Compound, Case, Functional, Remark, Portion of the band attributable to the stated motion [%]
(101) surface of α-cristobalite SiO2 with 4.9 Q³ silanols/nm², "band of the bend of CH bonded to two C and Hf (mixed with the C-C stretch of CH bonded to two C and Hf; the 4th highest in wavenumber of 6 such; 4 modes per cell) at the reacting site after the step O-H* + HfCp2Me2 → O-Hf(C5H5)2Me* + CH4, supercell cross-section 1.6 nm²", r2SCAN+rVV10, the product may have lower forms, 54